Computed values

diamond cubic silicon in Fd-3m, cubic, substitutional N dopant complexed with a substitutional Sn dopant (N_Si–Sn_Si), charge 0, C3v symmetry, local vibrational mode: the only one, 2-fold degenerate / PBEsol at r2SCAN's lattice / harmonic wavenumber (64-site cell, one k-point): 522 cm-1
gas-phase reaction CH2CHCHCCCH2 → CH2CCHCCCH2 + H / optB88-vdW//PBE0-D3(BJ) (remark: not checked against measurements) / reaction enthalpy at 298 K: 376.8 kJ/mol
one Al atom on free-standing monolayer 1H-MoS2 with two S vacancies, one in each face and as close as they can be, where it lands, in a periodic sheet of 79 atoms / r2SCAN+rVV10 / highest filled level relative to the vacuum (on the atom's side): -5.65 eV / lowest empty level relative to the vacuum (on the atom's side): -4.85 eV
reaction RhCp(CO)2(g) + 12 H2O(g) → Rh(s) + 7 CO2(g) + 29/2 H2(g) / rev-vdW-DF2 (remark: this method missed its lab check, putting depositions too far uphill) / electronic reaction energy: 3.73 eV / reaction free energy with each gas at 1 bar (200 °C): -2.80 eV / reaction free energy with each gas at 1 bar (300 °C): -3.64 eV / reaction free energy with each gas at 1 bar (400 °C): -4.52 eV
TiSi (titanium monosilicide) in Pnma, orthorhombic, free-standing 1.25 nm thick (001) film, 20 atomic layers, both faces Si/Ti-terminated and cut 1.13 Å above the next Si/Ti layer, 300 K, current along [010] / DFT (r2SCAN) (remark: not checked against measurements) / ballistic conductance per width: 5.26 G₀/nm / ballistic conductance per cross-sectional area: 0.327 ×10¹⁵ S/m² / ratio to the bulk's ballistic conductance per area: 1.30 / ratio to the bulk's conductivity (at the same constant relaxation time): 0.887
the gas-phase dissociative ionization e⁻ + In(OH2) → In + H2O⁺ + 2 e⁻ / B2GP-PLYP-D3(BJ)//ωB97X-D3(BJ) (remark: not checked against measurements) / thermochemical threshold energy at 0 K: 12.60 eV
intermediate in the aqueous oxidation of the Si-H bond of Si(GeH3)(SiH3)(OH)-H (a cluster model of SiGe) by HO2⁻, 3 further explicit waters, etchant at 1 mol/L, multistep oxidation; at this point: adduct / B3LYP-D4/C-PCM / Si-H distance (bond to the leaving group): 1.491 Å
Ag substituting for Al at the Σ5 (210)[001] symmetric tilt grain boundary in L12 Al3Sc, most stable site, one solute atom per 1.12 nm² / DFT (r2SCAN) / shortest Ag-Al distance from the solute: 2.53 Å / shortest Ag-Sc distance from the solute: 3.13 Å / Voronoi volume of the Ag solute: 18.6 Å³
surface reaction CH2CH_ads → CH2C_ads + H_ads on C54-type TiSi2(131) terminated by both Si and Ti atoms (axis convention a < b < c) / optB88-vdW//rev-vdW-DF2 (remark: not checked against measurements) / reaction energy (each species adsorbed separately): 0.22 eV
Pt (platinum) in Fm-3m, cubic, Fe on Pt's site at the intrinsic stacking fault on (111) / DFT (r2SCAN) (remark: this method probably overstates the magnetism) / magnetic moment of Fe (on the site nearest the fault plane): 3.52 μB / magnetic moment of Fe (far from the fault): 3.51 μB
N on O's site in amorphous In-Ga-Zn oxide (In:Ga:Zn = 5:1:3), mean over sites / DD-PBE0 (remark: a learned potential made the glass; not checked against measurements, and a related check on crystals missed; a single hole may be bound too weakly) / effective correlation energy U: 0.00 eV
zero-bias junction of w-Al0.67Sc0.33N(0001) with Ti-terminated TiN(111) on both sides, 8 cation planes thick, ordered alloy with zigzag chains of the rarer cation, at +1% biaxial strain, rock-salt TiN strained to fit the film, abrupt single-domain model / RPBE on r2SCAN+rVV10 geometries (remark: the same calculation in HSE06 missed its lab check) / electron barrier (interface that the polarization points away from): 0.53 eV / electron barrier (interface that the polarization points toward): 1.50 eV / hole barrier (interface that the polarization points away from): 2.43 eV / hole barrier (interface that the polarization points toward): 1.46 eV
the reaction 2 Ru(dmbd)(CO)3(g) + 6 SiH3Cl(g) → Ru2Si3(s) + 3 SiCl2(g) + 6 C2H2(g) + 6 CO(g) + 13 H2(g), dmbd: 2,3-dimethylbutadiene / ωB97M-V with measured sublimation enthalpies and rev-vdW-DF2's formation energy of the solid (remark: this method missed its lab check) / reaction enthalpy at 298 K: 17.27 eV
low-cristobalite SiO2(101) (NH2 coverage: 4.9 nm⁻²), band of the rock of NH2 bonded to Si (2 modes per cell) at the reacting site after the step N-H* + Hf(NEtMe)4 → N-Hf(NEtMe)3* + HNEtMe, 1.6 nm² cell / r2SCAN+rVV10 (remark: one of several forms of this termination; the product may have lower forms) / share of the named motion in the band: 36 %
β-Si3N4(0001) with mixed OH/NH termination (6.0 and 6.0 groups per nm², respectively), bis(ethylcyclopentadienyl)ruthenium adsorbed on a full inhibitor layer of (dimethylamino)trimethylsilane (bound by SiMe3(NMe2) + H* → SiC3H9* + C2H7N; 2.0 per nm²), less one molecule per cell,, 1.50 nm² cell / r2SCAN+rVV10 (remark: the slab has a lower form) / shortest distance from the molecule's Ru to the surface's H: 2.66 Å / height of the precursor's Ru above the undisturbed layer's top heavy atom: 0.9 Å / net Bader charge of the adsorbed molecule: 0.05 e
bimolecular gas-phase exchange ZnCl2 + BH3 → ZnHCl + BH2Cl / collision-limit rate theory on ωB97M-V//ωB97X-D3(BJ) (remark: not checked against measurements; no saddle was found, and the real rate may be far lower) / log10 of an upper bound on the reaction probability per collision (100 °C, high-pressure limit): -0.7 / log10 of an upper bound on the reaction probability per collision (200 °C, high-pressure limit): -0.5 / log10 of an upper bound on the reaction probability per collision (300 °C, high-pressure limit): -0.4 / log10 of an upper bound on the reaction probability per collision (400 °C, high-pressure limit): -0.3